Computed values

1. Zr6MnSn2 (P-62m): HSE electronic DOS in a window of about ±0.4 eV centered on the Fermi energy 0.789 states/eV per atom
2. W2AgCuAl8 intermetallic (P312, No. 149), neutral missing W atom (V_W) (next to 3 Ag and 9 Al), 36-atom supercell: r²SCAN electronic DOS in a window of about ±0.4 eV centered on the Fermi energy 0.425 states/eV per atom
3. TiAgAl2 intermetallic (I-4m2, No. 119), (100) surface, 7.8 Å thick: MACE-MPA-0 (machine-learned potential) surface energy 1.5 J m⁻²
4. WZnAl2 intermetallic (I-4m2, No. 119), (100) surface, 7.4 Å thick: GGA-PBEsol surface energy 2.4 J m⁻²
5. CsPdO6I (P312, No. 149), neutral missing O atom (V_O), 27-atom supercell: TASK theoretical max. energy gap near E_F 0.919 eV, theoretical E_gap (HOMO-LUMO) 0.919 eV
6. iron(II) pyroborate (Fe2B2O5) (P-1, No. 2), Ge dopant on a B site (Ge_B) (site 1 of 2), 1/8 substitution: WC electronic DOS in a window of about ±0.4 eV centered on the Fermi energy 0.299 states/eV per atom, near-E_F spin polarization -94.46 %, net spin magnetization integrated over the cell 32.99 Bohr magnetons, largest on-site spin moment 3.614 Bohr magnetons
7. FeCo4Pt5 intermetallic (Pmmm, No. 47), (110) surface, 8.6 Å thick: GGA-PBEsol electronic DOS in a window of about ±0.2 eV centered on the Fermi energy 1.096 states/eV per atom, near-E_F spin polarization -60.67 %, largest on-site spin moment 3.081 Bohr magnetons
8. InSbSe (Pm, No. 6): PBEsol+D3 (remark: doubtful: it includes the strain energy of another functional's geometry) enthalpy of formation -0.3 eV/atom
9. Pd3Ag intermetallic (P63/mmc, No. 194), (0001) surface, 9.1 Å thick: GGA-PBEsol electronic DOS in a window of about ±0.2 eV centered on the Fermi energy 1.291 states/eV per atom
10. BeHg3Te4 (beryllium mercury telluride) (I-42m, No. 121), Au dopant on a Hg site (Au_Hg) (site 2 of 2), 1/12 substitution: WC (remark: doubtful: it includes the strain energy of another functional's geometry) substitutional energy 0.6 eV
11. TiTaPtAl3 intermetallic (Amm2, No. 38): r²SCAN+rVV10 electronic DOS in a window of about ±0.4 eV centered on the Fermi energy 0.444 states/eV per atom
12. Nb3Pd2 intermetallic (I4/mmm, No. 139), (101) surface, 5.5 Å thick: r²SCAN+SOC electronic DOS in a window of about ±0.2 eV centered on the Fermi energy 0.996 states/eV per atom
13. Fe2AlSi (iron aluminum silicide) (Pm-3m, No. 221), neutral missing Si atom (V_Si) (site 1 of 2), 32-atom supercell: GGA-PBEsol electronic DOS in a window of about ±0.4 eV centered on the Fermi energy 0.777 states/eV per atom, near-E_F spin polarization -41.04 %, net spin magnetization integrated over the cell 7.675 Bohr magnetons, largest on-site spin moment 0.963 Bohr magnetons
14. K3ScH4F2 (P-1, No. 2): DD-RSH-CAM theoretical electronic band gap 6.6 eV
15. delafossite PtCoO2, Na substituting for Co, 1 in 7: BEEF-vdW (remark: doubtful: it includes the strain energy of another functional's geometry) substitutional energy 0.5 eV
16. Sc3ZnN (R-3c): MACE-MPA-0 (machine-learned potential) atomic volume 17 Å³ per atom
17. Ca2ZnGa7 intermetallic (P-4m2, No. 115), neutral C interstitial (C_i), 30-atom host supercell, chemical potentials taken from the elemental phases: PET-OMAD-S (machine-learned potential) E_form 2.6 eV
18. AgCu3Au4Sn4 (C2/m), (010) surface, 19.6 Å film: r²SCAN surface energy 0.8 J m⁻²
19. LiMgN (F-43m), Cd substituting for Li, 1 in 16: r²SCAN (remark: doubtful) net spin magnetization integrated over the cell 0.185 Bohr magnetons, largest on-site spin moment 0.015 Bohr magnetons
20. Hf3Co2Au3 (P-62m): GGA-PBEsol enthalpy of formation -0.5 eV/atom
21. Pd20Te7 (R-3), Cu substituting for Pd (site 3 of 4), 1 in 20: BEEF-vdW electronic DOS in a window of about ±0.4 eV centered on the Fermi energy 0.441 states/eV per atom
22. NaCNS (Pnma), (010) surface, 10.0 Å film: HSE conduction band minimum below the vacuum level 1.4 eV
23. ordered Mg0.5Hg0.5Se (Pmn21, No. 31): r²SCAN compression modulus 49 GPa
24. TiTaNbC3 (titanium tantalum niobium carbide) (P3m1, No. 156), neutral missing Ta atom (V_Ta) (site 1 of 2), 48-atom supercell: MS-B86bl electronic DOS in a window of about ±0.4 eV centered on the Fermi energy 0.282 states/eV per atom
25. RbSO2H (C2/m), neutral Rb vacancy (10-fold site), 40-atom cell: BEEF-vdW theoretical max. energy gap near E_F 3.454 eV, theoretical E_gap (HOMO-LUMO) 0.000 eV
26. TiSn2S2Se4 (C2/m, No. 12): rVV10 (remark: without LO-TO splitting) maximum zone-center phonon frequency (no LO-TO splitting) 281 cm-1
27. CsKNa2Te2 (cesium potassium sodium telluride) (P-3m1, No. 164), (11-20) surface, 10.7 Å thick: WC theoretical electronic band gap 1.9 eV
28. HfZr4Se10 (C2/m): r²SCAN+D3(BJ) theoretical max. energy gap near E_F 0.621 eV, theoretical E_gap (HOMO-LUMO) 0.621 eV
29. W2Mo3AlN6 (tungsten molybdenum aluminum nitride) (P3m1, No. 156), neutral missing Mo atom (V_Mo) (site 3 of 3), 48-atom host supercell, chemical potentials taken from the elemental phases: MS-B86bl (remark: doubtful: it includes the strain energy of another functional's geometry) E_form 1.8 eV
30. Li4MoO5 (P-1): HSE theoretical max. energy gap near E_F 4.343 eV, theoretical E_gap (HOMO-LUMO) 4.343 eV
31. Mn2Fe3Pd (C2/m): HSE theoretical electronic band gap 0.0 eV
32. NbTi5C6 (niobium titanium carbide) (C2/m, No. 12), (010) surface, 4.6 Å thick: r²SCAN+SOC (remark: doubtful: it includes the strain energy of another functional's geometry) surface energy 3.9 J m⁻²